WC gives Ti3CN2 (space group Immm) a density of states within about 0.4 eV of the Fermi level of 0.337 states/eV per atom.